First-principles data

Crystal & Space group & Method & Result \\
\hline
triclinic C14H24LiP & P-1, no. 2 & r²SCAN + spin-orbit coupling & valence-band spin-splitting energy 0.00 meV; linear spin-splitting coefficient for holes 0.00 eV Å; spin splitting of the conduction band 0.00 meV; spin-splitting strength α in the conduction band 0.00 eV Å \\
Rb2As3 & Fmmm & r²SCAN + spin-orbit coupling & valence-band spin-splitting energy 0.00 meV; linear spin-splitting coefficient for holes 0.00 eV Å; spin splitting of the conduction band 0.00 meV; spin-splitting strength α in the conduction band 0.00 eV Å \\
rhombohedral AgRb3Te2 & R-3c, no. 167 & r²SCAN + spin-orbit coupling & valence-band spin-splitting energy 0.00 meV; linear spin-splitting coefficient for holes 0.00 eV Å; spin splitting of the conduction band 0.00 meV; spin-splitting strength α in the conduction band 0.00 eV Å \\
rhombohedral Zn4SeS3 & R3m, no. 160 & r²SCAN + spin-orbit coupling & valence-band spin-splitting energy 0.00 meV; spin splitting of the conduction band 0.00 meV \\
triclinic C13H15NO3 & P-1, no. 2 & r²SCAN + spin-orbit coupling & valence-band spin-splitting energy 0.00 meV; linear spin-splitting coefficient for holes 0.00 eV Å; spin splitting of the conduction band 0.00 meV; spin-splitting strength α in the conduction band 0.00 eV Å \\
hexagonal CuBaAs & P-6m2, no. 187 & r²SCAN + spin-orbit coupling & valence-band spin-splitting energy 0.00 meV; spin splitting of the conduction band 42 meV \\
orthorhombic ZnSrBaS3 & Pnma, no. 62 & r²SCAN + spin-orbit coupling & valence-band spin-splitting energy 0.00 meV; linear spin-splitting coefficient for holes 0.00 eV Å; spin splitting of the conduction band 0.00 meV; spin-splitting strength α in the conduction band 0.00 eV Å \\
triclinic C19H24N4O2 & P1, no. 1 & r²SCAN + spin-orbit coupling & valence-band spin-splitting energy 0.00 meV; spin splitting of the conduction band 0.00 meV \\
trigonal Ta3SIBr6 & P3m1, no. 156 & r²SCAN + spin-orbit coupling & valence-band spin-splitting energy 24 meV; linear spin-splitting coefficient for holes 0.08 eV Å; spin splitting of the conduction band 19 meV; spin-splitting strength α in the conduction band 0.12 eV Å \\
orthorhombic WZn2CaN4 & Pmn21, no. 31 & r²SCAN + spin-orbit coupling & valence-band spin-splitting energy 0.00 meV; spin splitting of the conduction band 0.00 meV; spin-splitting strength α in the conduction band 0.06 eV Å \\
monoclinic K4RbCl5 & C2/m, no. 12 & r²SCAN + spin-orbit coupling & valence-band spin-splitting energy 0.00 meV; linear spin-splitting coefficient for holes 0.00 eV Å; spin splitting of the conduction band 0.00 meV; spin-splitting strength α in the conduction band 0.00 eV Å \\
monoclinic TiSiTe6 & C2/m, no. 12 & r²SCAN + spin-orbit coupling & valence-band spin-splitting energy 0.00 meV; linear spin-splitting coefficient for holes 0.00 eV Å; spin splitting of the conduction band 0.00 meV; spin-splitting strength α in the conduction band 0.00 eV Å \\